DFT results

## monoclinic HfO$_{2}$ in P2$_{1}$/c, no. 14, C interstitial, charge +3, spin 1/2, about C1 symmetry, nucleus: O with 1 C at 1.39 Å and 3 Hf at 2.24 to 2.30 Å, 1.39 Å from the atom with the most spin
r2SCAN on HSE06 geometries results
remark: this charge is never the stable one
oxygen-17 quadrupole coupling constant (QCC): -7.54 MHz
Voronoi atomic spin population ρ: 0.070 electrons

## α-quartz SiO$_{2}$ in P3$_{2}$21, no. 154, Cu interstitial, charge 0, spin 1/2, about C2 symmetry, nucleus: O with 2 Si at 1.60 to 1.71 Å, 2.5 Å from the atom with the most spin, mean of 2 alike
r2SCAN on HSE06 geometries results
remark: this charge is never the stable one
oxygen-17 quadrupole coupling constant (QCC): -4.43 MHz
Voronoi atomic spin population ρ: 0.154 electrons